formula	space group	case	method	remark	result
corundum (Al2O3)	-	point defect Zr(Al), neutral, 1 unpaired electron, 1e20 defects/cm³	HSE06 (partly with r2SCAN force constants) + T-matrix and Boltzmann transport	the same calculation in r2SCAN missed its lab check; leaves out scattering by the defect's spin or reorientation	mode-averaged phonon scattering rate at 2 THz due solely to defect-induced mass disorder 0.52 ns⁻¹; mode-averaged phonon scattering rate at 3 THz due solely to defect-induced mass disorder 3.9 ns⁻¹; mode-averaged phonon scattering rate at 4 THz due solely to defect-induced mass disorder 25 ns⁻¹; mode-averaged phonon scattering rate at 6 THz due solely to defect-induced mass disorder 200 ns⁻¹; mode-averaged phonon scattering rate at 8 THz due solely to defect-induced mass disorder 81 ns⁻¹; mode-averaged phonon scattering rate at 12 THz due solely to defect-induced mass disorder 40 ns⁻¹
Si	-	point defect Sr(Si), charge +1, 1 unpaired electron, Sr relaxed off the site, no free-carrier scattering, 1e20 defects/cm³	PBEsol (partly with r2SCAN force constants) + T-matrix and Boltzmann transport	the same calculation in r2SCAN missed its lab check on dopants that give free carriers; leaves out scattering by the defect's spin or reorientation; rough, as its spin state depends on the k-points; rough, as an atom is too loosely held to be harmonic; rough, as it relaxed to another structure than r2SCAN's; that move may be an artifact of one k-point; sensitive to a small gap between the defect's levels	mode-averaged phonon scattering rate at 1 THz due solely to defect-induced mass disorder 0.17 ns⁻¹; mode-averaged phonon scattering rate at 1.5 THz due solely to defect-induced mass disorder 1.1 ns⁻¹; mode-averaged phonon scattering rate at 2 THz due solely to defect-induced mass disorder 5.8 ns⁻¹; mode-averaged phonon scattering rate at 3 THz due solely to defect-induced mass disorder 140 ns⁻¹; mode-averaged phonon scattering rate at 4 THz due solely to defect-induced mass disorder 54 ns⁻¹; mode-averaged phonon scattering rate at 6 THz due solely to defect-induced mass disorder 40 ns⁻¹
β-CSi	-	point defect Cu(C), neutral, 3 unpaired electrons, 1e20 defects/cm³	PBEsol (partly with r2SCAN force constants) + T-matrix and Boltzmann transport	the same calculation in r2SCAN missed its lab check; leaves out scattering by the defect's spin or reorientation; from a small supercell, whose images affect the defect strongly	mode-averaged phonon scattering rate at 2 THz due solely to defect-induced mass disorder 0.29 ns⁻¹; mode-averaged phonon scattering rate at 3 THz due solely to defect-induced mass disorder 1.9 ns⁻¹; mode-averaged phonon scattering rate at 4 THz due solely to defect-induced mass disorder 9.0 ns⁻¹; mode-averaged phonon scattering rate at 6 THz due solely to defect-induced mass disorder 140 ns⁻¹; mode-averaged phonon scattering rate at 8 THz due solely to defect-induced mass disorder 95 ns⁻¹; mode-averaged phonon scattering rate at 12 THz due solely to defect-induced mass disorder 57 ns⁻¹
ZnInGaO4	R3m	Gd on In's site, ordered model, neutral, 1e20 defects/cm³	HSE06 (partly with r2SCAN force constants) + T-matrix and Boltzmann transport	the same calculation in r2SCAN missed its lab check; the real, disordered material conducts heat much less well	mode-averaged phonon scattering rate at 0.5 THz due solely to defect-induced mass disorder 0.0021 ns⁻¹; mode-averaged phonon scattering rate at 1 THz due solely to defect-induced mass disorder 0.036 ns⁻¹; mode-averaged phonon scattering rate at 1.5 THz due solely to defect-induced mass disorder 0.23 ns⁻¹; mode-averaged phonon scattering rate at 2 THz due solely to defect-induced mass disorder 1.0 ns⁻¹; mode-averaged phonon scattering rate at 3 THz due solely to defect-induced mass disorder 11 ns⁻¹; mode-averaged phonon scattering rate at 4 THz due solely to defect-induced mass disorder 15 ns⁻¹
GaN	-	point defect W(Ga), charge +1, 2 unpaired electrons, no free-carrier scattering, 1e20 defects/cm³	PBEsol (partly with r2SCAN force constants) + T-matrix and Boltzmann transport	the same calculation in r2SCAN missed its lab check on dopants that give free carriers; leaves out scattering by the defect's spin or reorientation; from a small supercell, whose images affect the defect strongly	mode-averaged phonon scattering rate at 1 THz due solely to defect-induced mass disorder 0.15 ns⁻¹; mode-averaged phonon scattering rate at 1.5 THz due solely to defect-induced mass disorder 0.95 ns⁻¹; mode-averaged phonon scattering rate at 2 THz due solely to defect-induced mass disorder 4.4 ns⁻¹; mode-averaged phonon scattering rate at 3 THz due solely to defect-induced mass disorder 88 ns⁻¹; mode-averaged phonon scattering rate at 4 THz due solely to defect-induced mass disorder 64 ns⁻¹; mode-averaged phonon scattering rate at 6 THz due solely to defect-induced mass disorder 31 ns⁻¹